Simulation summary

According to DFT (PBE), monoclinic barium pyrosulfate (BaS2O7) (space group P2_1/m, No. 11) has a net spin moment of 0.0 μB per atom.
At the r2SCAN+U level, cubic Zn3NiO4 (space group Pm-3m, No. 221) shows a net spin moment of 0.0 μB per atom.